Relaxed structures from a DFT study of an O vacancy near the interface of GeO2 on Ge(001)

They can include metastable forms and reference structures, such as a clean host or a free molecule. Learned potentials proposed many of the starting structures, and made any amorphous part.

A reaction's end (FGe124H7O62), relaxed in r2SCAN:
194
Lattice="11.3532 0 0 0 11.3532 0 0.4811 -0.3806 28.5721" pbc="T T T"
O 5.024 4.808 0.107
H 4.359 9.27 0.059
O 5.797 0.58 0.549
O 3.157 2.834 0.817
O 8.567 8.229 0.788
H 11.144 5.439 1.026
Ge 7.211 1.373 1.295
Ge 2.03 7.434 1.28
Ge 9.753 9.472 1.308
Ge 1.961 1.652 1.416
Ge 4.281 4.027 1.513
Ge 10.181 4.364 1.523
Ge 3.861 9.166 1.482
Ge 7.446 7.109 1.661
Ge 0.188 8.396 2.649
Ge 8.594 11.193 2.643
Ge 0.176 2.75 2.746
Ge 2.942 5.636 2.745
Ge 3.041 11.18 2.689
Ge 5.912 2.783 2.826
Ge 5.727 8.354 2.86
Ge 8.737 5.593 3.024
Ge 10.06 1.269 4.083
Ge 1.512 9.885 4.141
Ge 4.474 1.258 4.151
Ge 1.542 4.202 4.187
Ge 7.175 9.867 4.169
Ge 7.249 4.17 4.314
Ge 4.385 6.913 4.28
Ge 10.207 7.05 4.264
Ge 3.009 2.732 5.531
Ge 8.697 2.695 5.601
Ge 2.947 8.431 5.58
Ge 8.666 8.464 5.567
Ge 0.1 11.261 5.585
Ge 5.803 5.549 5.712
Ge 0.191 5.588 5.684
Ge 5.836 11.261 5.659
Ge 1.552 1.344 6.966
Ge 10.086 4.148 7.033
Ge 7.256 7.036 7.012
Ge 4.381 9.833 7.024
Ge 10.051 9.857 7.044
Ge 7.269 1.32 7.058
Ge 4.38 4.111 7.067
Ge 1.591 7.015 7.075
Ge 2.956 -0.075 8.402
Ge 0.161 2.741 8.443
Ge 8.653 5.594 8.416
Ge 5.822 8.427 8.445
Ge 11.48 8.423 8.449
Ge 8.658 -0.09 8.495
Ge 5.831 2.725 8.466
Ge 2.993 5.576 8.484
Ge 7.238 4.196 9.846
Ge 1.558 9.857 9.837
Ge 4.375 1.316 9.854
Ge 10.098 1.335 9.888
Ge 1.558 4.153 9.893
Ge 4.425 7.005 9.887
Ge 10.055 6.996 9.866
Ge 7.217 9.843 9.9
Ge 5.748 -0.105 11.29
Ge 11.514 -0.109 11.289
Ge 2.998 2.74 11.309
Ge 8.668 2.801 11.253
Ge 5.826 5.574 11.307
Ge 11.475 5.581 11.28
Ge 8.642 8.412 11.305
Ge 2.992 8.465 11.26
Ge 7.163 1.407 12.588
Ge 1.558 7.04 12.633
Ge 1.607 1.272 12.716
Ge 10.074 4.179 12.735
Ge 7.21 7.001 12.737
Ge 10.089 9.833 12.706
Ge 4.394 4.183 12.752
Ge 4.346 9.859 12.785
Ge 8.576 -0.015 13.923
Ge 11.55 2.707 14.063
Ge 2.947 5.666 14.091
Ge 11.555 8.403 14.133
Ge 5.8 2.725 14.158
Ge 8.652 5.618 14.155
Ge 5.759 8.406 14.163
Ge 2.946 -0.1 14.299
Ge 10.064 1.262 15.364
Ge 7.235 9.912 15.38
Ge 1.585 4.176 15.452
Ge 7.241 4.161 15.54
Ge 10.135 6.995 15.562
Ge 4.444 1.298 15.695
Ge 4.283 7.058 15.654
Ge 1.53 9.773 15.757
Ge 9.106 8.965 16.585
Ge 10.838 10.763 16.732
Ge 8.947 2.901 16.751
Ge 3.255 3.116 16.905
Ge 11.326 5.305 16.879
Ge 5.648 5.453 16.863
Ge 5.943 -0.164 16.99
O 10.051 4.153 17.301
Ge 3.017 8.484 17.337
O 4.487 4.264 17.505
H 6.892 0.732 17.784
F 2.336 -0.017 18.111
H 0.581 5.674 18.214
O 6.457 6.364 18.16
O 8.397 8.853 18.223
O 8.507 2.126 18.287
O 2.288 2.772 18.349
O 10.681 0.121 18.378
O 2.146 7.529 18.647
Ge 4.696 9.828 18.619
H 1.87 10.768 18.745
O 10.729 7.575 19.298
O 6.904 3.901 19.578
O 5.622 8.673 19.632
Ge 6.409 7.125 19.735
Ge 9.2 8.369 19.69
O 1.071 9.855 19.721
Ge 8.38 2.961 19.806
Ge 0.981 8.08 19.832
Ge 10.944 10.834 19.967
Ge 2.675 2.83 20.051
O 9.847 3.849 20.112
O 3.986 3.955 20.255
O 8.023 7.339 20.439
Ge 4.177 -0.068 20.585
O 9.686 9.794 20.608
O 2.988 1.228 20.656
Ge 5.613 4.304 20.709
O 1.332 3.563 20.873
O 5.659 6.042 20.91
O 11.361 0.794 20.995
O 8.153 1.827 21.115
O 5.716 0.572 21.183
Ge 11.047 3.836 21.378
O 1.218 7.698 21.515
O 3.583 10.109 21.759
Ge 6.654 1.772 22.027
O 10.943 5.455 21.969
O 5.972 3.39 22.159
O 5.731 8.328 22.566
Ge 11.128 1.112 22.706
O 10.611 2.778 22.701
Ge 0.423 6.738 22.77
Ge 4.442 9.423 23.098
O 9.961 -0.018 23.276
O 3.363 2.695 23.454
O 10.424 7.536 23.593
O 1.204 0.933 23.694
O 7.048 1.373 23.662
O 7.711 6.354 23.734
H 3.929 3.402 23.788
Ge 6.124 7.116 23.791
O 1.699 6.231 23.858
O 4.671 6.09 23.962
O 3.234 8.582 24.043
O 5.022 10.756 24.074
Ge 2.104 2.173 24.539
Ge 3.186 6.906 24.527
Ge 6.554 0 24.609
Ge 9.248 6.691 24.614
O 7.91 10.242 24.675
O 1.069 3.534 24.889
Ge 9.489 11.009 24.936
O 10.104 5.229 25.069
O 6.023 8.19 25.184
O 10.515 9.743 25.536
H 9.446 0.888 25.815
O 2.844 1.454 25.95
Ge 11.281 4.284 25.964
O 8.746 7.596 26.041
O 6.387 0.638 26.233
O 3.08 6.707 26.263
Ge 7.102 7.999 26.532
O 1.721 10.141 26.497
O 10.398 2.993 26.77
O 11.796 7.699 26.927
Ge 11.534 9.419 26.892
Ge 2.665 0.132 27.06
O 0.878 5.082 27.209
O 6.393 6.605 27.301
Ge 1.744 6.612 27.422
O 6.918 9.447 27.499
O 4.198 10.756 27.483
Ge 5.939 10.927 27.534
O 8.14 4.364 27.634
Ge 9.374 3.23 28.191
Ge 6.961 5.401 28.442
O 10.797 9.914 28.406
O 1.778 0.682 28.465
O 8.61 1.662 28.501

A reaction's end (FGe124H7O62), relaxed in r2SCAN:
194
Lattice="11.3532 0 0 0 11.3532 0 0.4811 -0.3806 28.5721" pbc="T T T"
O 5.006 4.834 0.097
H 4.374 9.291 0.066
O 5.781 0.567 0.578
O 3.169 2.815 0.817
O 8.586 8.233 0.78
H 11.166 5.403 0.985
Ge 7.213 1.369 1.294
Ge 2.039 7.443 1.262
Ge 9.765 9.481 1.306
Ge 1.981 1.647 1.466
Ge 4.286 4.025 1.504
Ge 10.196 4.347 1.514
Ge 3.877 9.171 1.488
Ge 7.456 7.117 1.644
Ge 0.208 8.399 2.644
Ge 8.609 11.193 2.645
Ge 2.952 5.634 2.735
Ge 3.074 11.174 2.718
Ge 0.191 2.749 2.766
Ge 5.928 2.785 2.822
Ge 5.748 8.353 2.861
Ge 8.756 5.592 3.004
Ge 10.089 1.25 4.092
Ge 4.517 1.247 4.164
Ge 1.572 4.194 4.196
Ge 1.545 9.864 4.151
Ge 7.207 9.853 4.176
Ge 7.288 4.155 4.305
Ge 4.417 6.893 4.273
Ge 10.236 7.036 4.254
Ge 3.046 2.714 5.535
Ge 8.733 2.677 5.604
Ge 2.986 8.405 5.585
Ge 8.704 8.445 5.568
Ge 0.137 11.24 5.592
Ge 5.843 5.526 5.705
Ge 0.222 5.577 5.686
Ge 5.879 11.245 5.67
Ge 1.602 1.312 6.971
Ge 10.135 4.119 7.037
Ge 7.308 7 7.009
Ge 4.431 9.8 7.027
Ge 10.101 9.824 7.048
Ge 7.319 1.293 7.067
Ge 4.433 4.082 7.068
Ge 1.637 6.986 7.08
Ge 3.009 -0.111 8.41
Ge 0.217 2.708 8.446
Ge 8.711 5.563 8.425
Ge 5.877 8.384 8.44
Ge 5.883 2.693 8.475
Ge 3.048 5.542 8.484
Ge 0.182 8.393 8.459
Ge 8.714 11.229 8.499
Ge 4.439 1.268 9.862
Ge 10.165 1.29 9.89
Ge 1.629 4.108 9.894
Ge 7.303 4.156 9.853
Ge 4.489 6.959 9.891
Ge 10.129 6.954 9.88
Ge 1.624 9.813 9.852
Ge 7.284 9.786 9.89
Ge 3.065 2.692 11.318
Ge 8.743 2.757 11.252
Ge 0.216 5.539 11.291
Ge 5.891 5.526 11.315
Ge 3.066 8.415 11.273
Ge 8.712 8.367 11.312
Ge 0.228 11.199 11.3
Ge 5.819 11.178 11.277
Ge 7.253 1.319 12.556
Ge 1.677 1.221 12.729
Ge 10.17 4.126 12.727
Ge 1.672 6.971 12.669
Ge 7.282 6.952 12.741
Ge 10.167 9.777 12.721
Ge 4.477 4.117 12.763
Ge 4.438 9.792 12.796
Ge 8.665 -0.06 13.935
Ge 5.883 2.604 14.118
Ge 0.278 2.662 14.085
Ge 3.086 5.611 14.148
Ge 8.738 5.554 14.129
Ge 0.282 8.331 14.142
Ge 5.852 8.347 14.197
Ge 3.035 -0.16 14.293
Ge 10.144 1.219 15.392
Ge 7.357 4.018 15.45
Ge 7.326 9.877 15.396
Ge 1.685 4.116 15.475
Ge 10.204 6.917 15.565
Ge 4.538 1.216 15.707
Ge 4.433 6.99 15.744
Ge 1.626 9.711 15.743
Ge 9.227 8.93 16.553
Ge 10.965 10.72 16.715
Ge 9.036 2.85 16.806
Ge 5.849 5.284 16.829
Ge 3.371 3.044 16.923
Ge 11.408 5.237 16.884
Ge 6.012 11.111 17.033
Ge 3.063 8.424 17.342
O 10.207 4.03 17.378
O 4.576 4.219 17.516
H 6.925 0.663 17.854
O 7.052 5.681 18.118
H 0.683 5.652 18.192
O 8.565 8.859 18.206
O 10.821 0.081 18.357
O 8.51 2.128 18.352
O 2.487 2.584 18.4
O 5.87 7.964 18.437
Ge 4.927 9.486 18.508
O 2.23 7.414 18.627
F 3.699 0.247 19.326
O 10.824 7.462 19.303
Ge 6.729 6.827 19.414
O 6.466 3.494 19.589
Ge 9.347 8.349 19.668
O 1.21 9.74 19.691
Ge 8.131 2.951 19.83
Ge 1.079 7.997 19.811
Ge 11.143 10.751 19.921
Ge 2.463 3.141 20.045
H 4.904 9.69 20.011
O 0.917 3.891 20.299
O 9.377 4.106 20.251
O 3.702 4.328 20.37
O 8.109 7.356 20.376
O 9.843 9.757 20.59
Ge 5.408 4.37 20.695
O 5.786 6.071 20.699
Ge 3.793 0.516 21.045
O 11.524 0.715 20.961
O 2.679 1.828 21.198
O 8.002 1.874 21.213
O 5.464 0.854 21.343
Ge 10.81 3.983 21.255
O 1.298 7.595 21.5
O 3.405 10.385 21.856
Ge 6.522 2.005 22.144
O 10.808 5.501 22.075
O 5.828 3.616 22.228
O 10.667 2.792 22.516
O 5.605 8.517 22.507
Ge 11.218 1.143 22.627
Ge 0.4 6.77 22.771
Ge 4.337 9.593 23.127
O 10.02 0.06 23.234
O 7.673 6.536 23.63
O 10.435 7.63 23.595
O 1.258 1.022 23.685
O 3.422 2.837 23.69
Ge 6.079 7.284 23.704
O 6.9 1.597 23.778
O 4.639 6.24 23.873
O 1.661 6.282 23.888
O 3.142 8.694 24.023
H 3.98 3.481 24.144
O 4.96 10.897 24.11
Ge 3.15 7.004 24.497
Ge 6.505 0.14 24.644
Ge 2.059 2.269 24.617
Ge 9.207 6.79 24.559
O 7.875 10.408 24.578
O 0.936 3.584 24.831
Ge 9.476 -0.226 24.877
O 10 5.302 25.058
O 5.986 8.299 25.142
O 10.423 9.832 25.547
H 9.436 1.018 25.738
Ge 11.201 4.368 25.938
O 8.695 7.673 25.993
O 2.715 1.574 26.082
O 3.077 6.791 26.235
O 6.363 0.692 26.296
O 1.655 10.234 26.448
Ge 7.049 8.034 26.497
O 10.361 3.055 26.756
O 11.782 7.767 26.871
Ge 11.485 9.483 26.864
Ge 2.613 0.172 27.101
O 0.851 5.153 27.151
O 6.369 6.612 27.242
Ge 1.725 6.678 27.382
O 6.879 9.468 27.482
O 4.157 10.777 27.461
O 8.119 4.378 27.642
Ge 5.898 10.943 27.559
Ge 9.351 3.241 28.193
Ge 6.939 5.434 28.419
O 10.784 9.938 28.405
O 8.589 1.667 28.487
O 1.758 0.626 28.554

A reaction's end (FGe124H7O62), relaxed in HSE06:
194
Lattice="11.3532 0 0 0 11.3532 0 0.4811 -0.3806 28.5721" pbc="T T T"
O 5.021 4.834 0.146
H 4.331 9.3 0.076
O 5.816 0.561 0.54
O 8.573 8.255 0.821
O 3.153 2.847 0.856
H 11.157 5.451 1.029
Ge 7.205 1.365 1.308
Ge 2.03 7.431 1.3
Ge 9.761 9.486 1.344
Ge 1.961 1.664 1.442
Ge 4.279 4.037 1.536
Ge 10.188 4.381 1.531
Ge 3.852 9.177 1.505
Ge 7.449 7.126 1.664
Ge 0.19 8.397 2.67
Ge 3.034 11.19 2.714
Ge 8.594 11.203 2.667
Ge 0.173 2.764 2.759
Ge 5.908 2.782 2.836
Ge 2.943 5.646 2.768
Ge 5.728 8.365 2.869
Ge 8.736 5.606 3.029
Ge 10.059 1.284 4.096
Ge 4.471 1.267 4.168
Ge 1.539 4.213 4.202
Ge 1.508 9.891 4.157
Ge 7.171 9.877 4.183
Ge 7.248 4.178 4.315
Ge 4.387 6.927 4.293
Ge 10.204 7.057 4.277
Ge 3.008 2.746 5.539
Ge 8.697 2.709 5.608
Ge 2.948 8.444 5.59
Ge 8.664 8.476 5.575
Ge 0.098 11.273 5.595
Ge 0.189 5.599 5.695
Ge 5.805 5.559 5.716
Ge 5.836 11.273 5.671
Ge 1.551 1.358 6.971
Ge 10.084 4.161 7.041
Ge 7.256 7.047 7.015
Ge 4.38 9.847 7.032
Ge 7.269 1.335 7.063
Ge 4.379 4.125 7.072
Ge 1.59 7.029 7.081
Ge 10.048 9.87 7.05
Ge 2.956 -0.056 8.405
Ge 0.161 2.755 8.446
Ge 8.654 5.611 8.419
Ge 5.824 8.441 8.445
Ge 8.658 -0.075 8.499
Ge 5.831 2.741 8.468
Ge 2.994 5.591 8.487
Ge 11.48 8.439 8.452
Ge 7.236 4.214 9.845
Ge 1.557 9.878 9.834
Ge 4.377 1.334 9.855
Ge 10.097 1.352 9.889
Ge 1.559 4.168 9.892
Ge 4.425 7.025 9.886
Ge 10.054 7.014 9.868
Ge 7.217 9.859 9.899
Ge 8.668 2.821 11.248
Ge 5.752 -0.086 11.289
Ge 11.513 -0.092 11.287
Ge 2.999 2.759 11.308
Ge 5.824 5.593 11.302
Ge 11.479 5.599 11.276
Ge 8.643 8.432 11.305
Ge 2.998 8.494 11.252
Ge 7.169 1.425 12.584
Ge 1.563 7.069 12.615
Ge 1.611 1.285 12.71
Ge 4.396 4.204 12.745
Ge 10.074 4.198 12.725
Ge 7.207 7.023 12.73
Ge 10.09 9.852 12.707
Ge 4.351 9.884 12.783
Ge 8.585 0.009 13.925
Ge 11.55 2.723 14.046
Ge 5.797 2.739 14.145
Ge 8.652 5.641 14.138
Ge 2.957 5.707 14.07
Ge 11.561 8.423 14.121
Ge 5.762 8.431 14.16
Ge 2.949 -0.078 14.297
Ge 10.073 1.287 15.367
Ge 1.572 4.222 15.406
Ge 7.24 9.939 15.378
Ge 7.235 4.184 15.512
Ge 10.132 7.022 15.539
Ge 4.433 1.335 15.697
Ge 4.271 7.101 15.65
Ge 1.523 9.795 15.743
Ge 9.121 8.994 16.574
Ge 8.938 2.93 16.732
Ge 10.862 10.792 16.74
Ge 5.649 5.485 16.83
Ge 3.245 3.191 16.862
Ge 11.31 5.324 16.852
Ge 5.925 -0.149 16.982
O 10.035 4.182 17.28
Ge 2.961 8.491 17.339
O 4.492 4.303 17.482
F 2.527 0.228 17.828
H 6.862 0.726 17.814
O 6.494 6.348 18.128
H 0.588 5.685 18.176
O 8.42 8.808 18.2
O 8.495 2.132 18.251
O 2.226 2.976 18.305
O 10.794 0.106 18.395
O 2.119 7.467 18.596
Ge 4.675 9.799 18.576
H 2.547 0.618 18.716
O 10.707 7.49 19.331
O 6.944 3.912 19.595
O 5.606 8.645 19.573
Ge 6.415 7.118 19.689
Ge 9.209 8.348 19.676
Ge 8.385 2.92 19.79
Ge 0.974 7.983 19.823
O 1.109 9.721 19.78
Ge 2.655 2.859 19.985
Ge 11.056 10.751 19.954
O 2.935 1.11 20.122
O 9.881 3.743 20.121
O 4.041 3.82 20.31
O 8.001 7.355 20.424
Ge 4.176 -0.122 20.541
O 9.709 9.786 20.543
Ge 5.647 4.306 20.707
O 5.621 6.04 20.837
O 1.351 3.45 20.948
O 11.458 0.687 21.02
O 8.097 1.772 21.069
O 5.558 0.744 21.173
Ge 11.047 3.736 21.409
O 1.248 7.5 21.474
O 3.563 10.188 21.808
Ge 6.634 1.805 22.026
O 10.94 5.324 22.055
O 6.049 3.451 22.176
O 5.682 8.329 22.562
Ge 11.187 1.01 22.71
O 10.597 2.648 22.69
Ge 0.418 6.655 22.77
Ge 4.416 9.432 23.117
O 10.059 -0.142 23.297
O 3.37 2.711 23.489
O 7.032 1.356 23.639
O 10.415 7.471 23.563
O 1.268 0.92 23.694
O 7.684 6.353 23.704
H 3.902 3.451 23.796
Ge 6.1 7.112 23.77
O 1.686 6.218 23.891
O 4.648 6.096 23.954
O 3.212 8.575 24.038
O 5.035 10.738 24.092
Ge 3.17 6.904 24.535
Ge 6.558 0.002 24.612
Ge 2.107 2.18 24.56
Ge 9.223 6.66 24.588
O 7.912 10.254 24.66
O 1.029 3.506 24.891
Ge 9.504 10.974 24.938
O 10.071 5.214 25.092
O 6.01 8.169 25.166
O 10.46 9.71 25.633
H 9.47 0.893 25.759
O 2.835 1.49 25.984
Ge 11.264 4.279 25.969
O 8.71 7.567 26.002
O 6.395 0.627 26.235
O 3.074 6.718 26.269
Ge 7.082 7.983 26.513
O 1.684 10.209 26.486
O 10.389 3.003 26.795
Ge 11.543 9.439 26.942
O 0.481 7.732 27.004
Ge 2.665 0.155 27.075
O 0.873 5.095 27.187
O 6.392 6.597 27.299
Ge 1.755 6.604 27.439
O 6.886 9.431 27.467
O 4.197 10.768 27.468
Ge 5.936 10.92 27.531
O 8.123 4.349 27.675
Ge 9.37 3.231 28.213
O 1.799 0.687 28.491
O 8.626 1.667 28.546
Ge 6.956 5.41 28.451
O 10.842 9.931 28.466

A reaction's end (FGe124H7O62), relaxed in HSE06:
194
Lattice="11.3532 0 0 0 11.3532 0 0.4811 -0.3806 28.5721" pbc="T T T"
O 8.153 2.028 0.005
H 4.326 9.306 0.071
O 4.993 4.87 0.155
O 5.802 0.535 0.613
O 8.578 8.246 0.824
O 3.16 2.835 0.857
H 11.143 5.433 1.015
Ge 7.206 1.351 1.338
Ge 2.042 7.431 1.286
Ge 1.959 1.656 1.428
Ge 9.769 9.473 1.353
Ge 4.275 4.034 1.535
Ge 3.856 9.173 1.504
Ge 10.177 4.375 1.551
Ge 7.455 7.119 1.672
Ge 0.194 8.376 2.667
Ge 3.028 11.181 2.707
Ge 8.595 11.183 2.677
Ge 0.169 2.746 2.755
Ge 5.905 2.78 2.839
Ge 2.931 5.634 2.759
Ge 5.727 8.352 2.867
Ge 8.733 5.601 3.047
Ge 10.058 1.263 4.095
Ge 4.466 1.254 4.159
Ge 1.534 4.194 4.196
Ge 1.505 9.873 4.15
Ge 7.168 9.856 4.185
Ge 7.243 4.165 4.322
Ge 4.38 6.907 4.282
Ge 10.209 7.045 4.285
Ge 2.998 2.72 5.533
Ge 8.687 2.682 5.603
Ge 2.938 8.416 5.578
Ge 8.656 8.453 5.575
Ge 11.443 11.245 5.59
Ge 5.789 5.537 5.712
Ge 0.18 5.57 5.694
Ge 5.824 11.249 5.662
Ge 1.543 1.326 6.962
Ge 10.074 4.128 7.033
Ge 7.244 7.019 7.006
Ge 4.37 9.812 7.015
Ge 10.039 9.842 7.047
Ge 7.257 1.303 7.057
Ge 4.368 4.095 7.066
Ge 1.583 6.998 7.074
Ge 2.939 -0.106 8.386
Ge 0.148 2.716 8.434
Ge 8.633 5.57 8.403
Ge 5.808 8.407 8.433
Ge 11.463 8.399 8.443
Ge 8.643 -0.11 8.493
Ge 5.813 2.701 8.46
Ge 2.978 5.553 8.48
Ge 4.353 1.279 9.831
Ge 7.226 4.168 9.832
Ge 10.03 6.969 9.85
Ge 1.544 9.829 9.824
Ge 10.087 1.311 9.878
Ge 1.539 4.125 9.882
Ge 4.413 6.982 9.872
Ge 7.199 9.818 9.887
Ge 8.66 2.777 11.238
Ge 2.975 8.431 11.242
Ge 5.732 -0.129 11.269
Ge 11.497 -0.143 11.271
Ge 2.967 2.687 11.282
Ge 5.806 5.54 11.282
Ge 11.442 5.548 11.259
Ge 8.615 8.378 11.288
Ge 7.154 1.382 12.559
Ge 1.528 6.999 12.598
Ge 1.569 1.239 12.711
Ge 4.374 4.122 12.693
Ge 10.057 4.147 12.732
Ge 7.189 6.957 12.717
Ge 10.067 9.798 12.676
Ge 4.333 9.829 12.752
Ge 8.562 -0.046 13.887
Ge 2.89 5.555 14.007
Ge 5.801 2.713 14.117
Ge 11.508 2.664 14.078
Ge 8.63 5.581 14.147
Ge 5.724 8.356 14.124
Ge 11.523 8.365 14.095
Ge 2.938 -0.131 14.261
Ge 7.237 9.855 15.313
Ge 10.003 1.231 15.377
Ge 1.564 4.115 15.465
Ge 7.219 4.133 15.548
Ge 4.213 6.934 15.517
Ge 10.124 6.951 15.543
Ge 4.446 1.289 15.628
Ge 1.494 9.743 15.688
Ge 9.111 8.936 16.542
Ge 10.841 10.741 16.707
Ge 8.879 2.851 16.812
Ge 5.602 5.443 16.828
Ge 5.928 -0.206 16.884
Ge 3.284 3.075 16.9
Ge 11.285 5.244 16.877
Ge 2.856 8.252 17.147
O 10.022 4.087 17.29
O 4.461 4.263 17.511
H 6.824 0.587 17.835
O 6.332 6.503 18.052
H 0.531 5.583 18.22
O 8.385 8.819 18.158
Ge 4.588 9.587 18.197
O 10.751 0.112 18.333
O 8.38 2.171 18.374
O 2.463 2.562 18.368
O 2.022 7.359 18.5
F 3.485 10.659 19.069
O 10.609 7.423 19.326
O 5.495 8.796 19.488
O 6.848 4.077 19.62
Ge 6.302 7.258 19.632
Ge 9.157 8.366 19.65
O 1.018 9.646 19.605
Ge 0.901 7.923 19.739
H 5.332 0.512 19.803
Ge 8.248 3.044 19.876
Ge 11.047 10.741 19.885
Ge 2.659 2.893 20.071
O 9.725 3.898 20.202
O 4.023 3.918 20.385
O 7.885 7.441 20.381
O 9.68 9.807 20.493
O 1.23 3.731 20.591
Ge 5.589 4.512 20.771
O 5.447 6.24 20.765
O 11.52 0.664 20.927
O 2.886 1.376 20.861
Ge 4.38 0.475 20.983
O 7.874 1.945 21.183
Ge 11.025 3.83 21.358
O 1.213 7.504 21.4
O 3.963 10.311 21.739
O 5.294 1.274 22.24
O 10.946 5.335 22.19
O 6.199 3.953 22.318
Ge 6.672 2.269 22.425
Ge 11.375 1.03 22.623
O 10.705 2.635 22.575
O 5.872 8.431 22.602
Ge 0.453 6.712 22.771
Ge 4.652 9.589 23.152
O 10.308 -0.143 23.286
O 1.488 1.041 23.565
O 10.483 7.533 23.615
O 3.431 3.082 23.681
O 7.764 6.404 23.746
Ge 6.193 7.184 23.799
O 1.777 6.36 23.856
O 7.237 1.769 23.985
O 4.705 6.213 23.952
O 3.355 8.736 23.972
H 3.753 3.905 24.059
O 5.226 10.806 24.27
Ge 3.247 7.078 24.501
Ge 2.169 2.294 24.572
Ge 9.286 6.726 24.638
O 8.031 10.514 24.639
Ge 6.687 0.27 24.718
Ge 9.663 -0.242 24.91
O 0.934 3.475 24.894
O 10.087 5.271 25.178
O 6.086 8.221 25.206
H 9.752 1.06 25.678
O 10.453 9.778 25.689
O 2.862 1.52 25.974
Ge 11.278 4.312 26.018
O 8.764 7.627 26.054
O 3.109 6.878 26.238
O 6.48 0.738 26.388
O 1.708 10.225 26.477
Ge 7.132 8.02 26.562
O 10.414 3.045 26.866
O 0.485 7.757 27.012
Ge 11.564 9.471 26.959
Ge 2.692 0.179 27.055
O 0.982 5.12 27.162
O 6.426 6.623 27.32
Ge 1.802 6.665 27.406
O 6.923 9.467 27.511
O 4.22 10.794 27.466
Ge 5.957 10.944 27.573
O 8.091 4.32 27.697
Ge 9.349 3.226 28.251
O 1.809 0.701 28.468
Ge 6.95 5.413 28.463
O 10.89 9.937 28.506
